Simulation summary

Crystal & Space group & System & Functional & Remark & Result \\
\hline
amorphous In-Ga-O with In:Ga = 1:5 & - & In atom (neighbours O at 2.08, 2.12, 2.14, 2.23 and 2.25 Å; nearest metal Ga at 3.09 Å; 5.1 Å from the defect) at an O vacancy (charge +1; the missing O was bonded to 3 Ga; nearest metals Ga at 1.8 Å, Ga at 2.2 Å, Ga at 2.2 Å, Ga at 2.7 Å and Ga at 3.4 Å) & r²SCAN & a learned potential made the glass; this form is never the stable one in HSE06 & net s spin on the atom (in its PAW sphere) 0.003 electrons; net p spin on the atom (in its PAW sphere) 0.000 electrons; net d spin on the atom (in its PAW sphere) 0.001 electrons \\
gas-phase dissociative electron attachment e⁻ + SnMeCl3 → SnMeCl2⁻ + Cl & - & - & PBE0-D3(BJ)//ωB97X-D3(BJ) & not checked against measurements & thermochemical threshold energy at 0 K 0.71 eV \\
free pair of neutral titanium and yttrium atoms & - & lowest state found, impact parameter b = 0, vs. Ecm & scalar-relativistic MP2 & not checked against measurements; less sure, as one determinant describes the pair poorly; far from CCSD(T), as second order isn't enough & distance of closest approach (at 3 eV) 1.680 Å \\
ligand substitution in aqueous medium ([Zr(OH)4(H2O)2] + H⁺ + H2PO2⁻ ⇄ [Zr(H2PO2)(OH)3(H2O)2] + H2O) & - & ligand, in any protonation state: hypophosphite & r2SCAN-D4/SMD//B3LYP-D4 with 12 explicit outer waters & not checked against measurements, and ωB97M-V/SMD's mean absolute error on binding constants is 1.8 log units & log10 of the equilibrium constant at 25 °C 8.6 \\
β-Si3N4(0001) with 6.0 NH2 and 6.0 NH per nm² & - & reaction N-SiH2I* + N → N-SiHI* + NH (hydrogen abstraction by a radical; following N-H* + SiH2I2 → N-SiH2I* + HI; the grafted Si is bonded to one NH of the surface), 1.50 nm² cell & r2SCAN+rVV10 & - & N-H distance at the transition state (a bond that the reaction forms) 1.34 Å; Si-H distance at the transition state (a bond that the reaction breaks) 1.71 Å; lower bound on the transition state's imaginary frequency 1235 cm-1 \\
bare θ-TaN(0001), ending in Ta & - & surface Ta atom (bonded to 6 N; 2.9 Å below the surface's top heavy atom; one of 12 alike) & PBEsol ΔSCF on r2SCAN+rVV10 geometries & its lab check passed, but had no case like this & core-level Ta 4f7/2 binding-energy shift (relative to the substrate's own line) -0.13 eV \\
SrTiO3 perovskite with 1 Mg on Ti sites and 1 oxygen vacancy per 8 f.u. & - & lowest in energy of the arrangements tried, cell shape and volume relaxed, space group P1 & HSE06 on r2SCAN+rVV10 geometries & not checked against measurements; its symmetry isn't settled & calculated band gap 3.25 eV \\
one Ag atom on free-standing monolayer h-BN with a six-atom hole (one ring) whose 6 rim atoms each carry one H & - & where it lands & r2SCAN+rVV10 & this method missed its lab check & distance from the sheet's mid-plane 2.11 Å \\
reaction Al(N(CH3)2)(CH3)2* → Al(N(CH3)2)(CH3)* + CH3* on Al/Sc-terminated Al3Sc(111) & - & - & harmonic transition-state theory on RPBE//rev-vdW-DF2 & - & log10 of the forward rate constant in s⁻¹ (200 °C) 7.2; log10 of the forward rate constant in s⁻¹ (300 °C) 8.2; log10 of the forward rate constant in s⁻¹ (400 °C) 8.9; log10 of the backward rate constant in s⁻¹ (300 °C, per site at unit coverages) 5.9; log10 of the reaction probability per collision from the gas (300 °C) -8.2 \\
α-cristobalite SiO2(101) with 4.9 F per nm² & - & etch step (*O)3SiF + CF2(g) → (*O)2SiF-CF2-*O (CF2 inserting into the Si-O back bond), 1.63 nm² cell & r2SCAN+rVV10 & - & Si-C distance at the transition state (a bond that the reaction forms) 1.92 Å; O-C distance at the transition state (a bond that the reaction forms) 1.70 Å; Si-O distance at the transition state (a bond that the reaction breaks) 1.83 Å; lower bound on the transition state's imaginary frequency 200 cm-1 \\
elementary step SiCl3F* → SiCl2F* + Cl* on the Si-terminated (011) surface of MnP-type RhSi (axes b < a < c) & - & - & harmonic transition-state theory on RPBE//rev-vdW-DF2 & further bonds break past the saddle; the reactant is unbound in this method, so this means little & log10 of the forward rate constant in s⁻¹ (200 °C) 0.7; log10 of the forward rate constant in s⁻¹ (300 °C) 2.8; log10 of the forward rate constant in s⁻¹ (400 °C) 4.2 \\
the gas-phase reaction Hf(NMe2)4 + H2S → Hf(NMe2)3(SH) + HNMe2 & - & - & CCSD(T)//PBE0-D3(BJ) & not checked against measurements; the reactants first form a complex; the barrier from the reactants' complex may be much higher & activation enthalpy at 298 K (one step, from separated reactants) -2.2 kJ/mol \\
CH3N(CH)CH(ads) → CH3NCH(ads) + CH(ads) on mixed-terminated (Al/Rh) RhAl(110) & - & - & optB88-vdW//rev-vdW-DF2 & not checked against measurements & reaction energy (each species adsorbed separately) -0.20 eV \\
InGaZnO4 in the amorphous phase & - & O atom (bonded to 1 In, 1 Ga and 2 Zn; 2.74 Å from the defect) at interstitial H (charge -1; as H on metal; nearest metals Zn at 1.6 Å, Zn at 1.8 Å, In at 2.7 Å, In at 2.7 Å and Zn at 3.2 Å) & r²SCAN & not checked against measurements; a learned potential made the glass; usually not the lowest form at this charge; includes a lasting rearrangement of the glass; without the cell's charged background, about 0.2 eV higher per unit of positive charge; with the core hole its sign may differ & initial-state O 1s binding-energy shift (relative to its element's mean in the defect-free film) 0.19 eV; initial-state O 1s binding-energy shift (relative to the same atom without the defect) 0.02 eV \\
Ce-alloyed polar Pca2₁ HfO2 with Ce on 6.25% of cation sites & - & (111) layer under equibiaxial strain of +2%, one Hf30Ce2O64 special quasi-random cell, domain-wall-free switching with interchange of spacer and polar sublayers & HSE06 on r2SCAN+rVV10 geometries & another path to the same state is lower & calculated band gap (at the transition state) 4.10 eV \\
clean Ru(0001) surface & - & tetraisopropoxohafnium adsorbed on a full inhibitor layer of (dimethylamino)trimethylsilane (bound by SiMe3(NMe2) → SiC5H14N* + ½ H2; 1.9 per nm²), A = 1.57 nm² per cell & r2SCAN+rVV10 & - & shortest distance from the molecule's Hf to an inhibitor's H 3.29 Å; height of the precursor's Hf above the undisturbed layer's top heavy atom 2.3 Å; net Bader charge of the adsorbed molecule -0.01 e \\
bare Co(0001) & - & surface Co atom (bonded to 9 Co, and to F of the adsorbate; 0.1 Å above the adsorbate-free surface's top heavy atom; one of 4 alike) beside reacted F2 (split into 2 × F (on Co)), coverage 1.19 per nm² & RPBE ΔSCF on r2SCAN+rVV10 geometries & its lab check passed, but had no case like this; its calibration, in a metal, may not carry over; other products may be lower; about the mean of a spin-split line & core-level Co 2p3/2 binding energy (from the Fermi level, calibrated to one measured line) 778.11 eV \\
electron-impact ion-pair formation from gas-phase CrO(OH) yielding CrO⁺ and OH⁻ & - & - & ωB97M-V//ωB97X-D3(BJ) & not checked against measurements & thermochemical threshold energy at 0 K 10.84 eV \\
the reaction CHCHC* → CHC* + CH* on Rh(111) precovered with 4.0 N per nm² & - & 1.01 nm² cell & RPBE//rev-vdW-DF2 & not checked against measurements & reaction energy (each species adsorbed separately) 0.28 eV \\
monoclinic hafnium oxide & No. 14 & Al_Hf defect, defect charge of +1 & r²SCAN & - & distance from Al to O (the 7th nearest O) 2.73 Å; stretching force constant between Al and O (the 7th nearest O) 0.6 eV/Å² \\
OH adsorbed on Mo(110) precovered with 7.1 F per nm² & - & 1.12 nm² cell & rev-vdW-DF2 & - & net Bader charge on the adsorbate -0.56 e; work function change on adsorption -0.43 eV; highest harmonic wavenumber of the adsorbate 3589 cm-1 \\
free-standing (100) slab of monoclinic (P21/c) ZrO2 with 4 cation layers & - & uncovered surfaces & one-shot HSE06 on r2SCAN+rVV10 orbitals and geometries & this method missed its lab check; the k-mesh can miss a band edge & ionisation energy (from the bulk band edge, mean of both faces) 8.51 eV \\
gaseous LaBr2(NH2)⁻ & - & doublet, anion of: amidodibromolanthanum & ωB97X-D3(BJ) & - & Hirshfeld charge on the La atom 0.19 e; Hirshfeld charge on each Br atom -0.42 e; Hirshfeld charge on the amido ligand -0.35 e; Hirshfeld spin population on the La atom 0.95; Hirshfeld spin population on each Br atom 0.02; Hirshfeld spin population on the amido ligand 0.02 \\
gas-phase ion-pair formation e⁻ + SiF2(SMe) → SiF(SMe)⁺ + F⁻ + e⁻ & - & - & PBE0-D3(BJ)//ωB97X-D3(BJ) & not checked against measurements & thermochemical threshold energy at 0 K 10.27 eV \\